Computed values

Formula; Space group; Case; Method; Result
cubic Cs2RbAlCl6; Fm-3m, cubic; -; PBEsol; "lowest zone-center optical phonon frequency (negative if imaginary) -29.32 cm-1; mean clamped-ion dielectric constant 2.737; orientationally averaged refractive index in the long-wavelength limit 1.654; optical anisotropy Δn (ne − no) 0.000"
hexagonal ScTiN; P-6m2, hexagonal; -; PBEsol; mean atomic volume 14 Å^3/atom
monoclinic CsLiCdO2; C2/m, monoclinic; -; HSE06; heat of formation -1.3 eV per atom
Mo2SSe2Te; R3m; +2.4% biaxial strain in the (0001) plane; MACE-MPA-0+D3(BJ) (machine-learned potential); lowest zone-center optical phonon frequency (negative if imaginary) 25.94 cm-1